rev-vdW-DF2 run on reaction Si2Cl6* → 2 SiCl3* on Co/Si-terminated CoSi(100) precovered with 1.9 (Cp) per nm², 1.56 nm² cell (remark: the barrier may be far too high, as the path may not begin at the reactant's lowest pose) finished: silicon–silicon distance in the transition structure (bond being broken) = 3.31 Å, rigid-slab imaginary frequency at the first-order saddle point, given as a positive number = 129 cm⁻¹, net adsorbate charge at the transition state from Bader analysis = -0.99 e, ZPE correction to Ea,fwd = -0.04 eV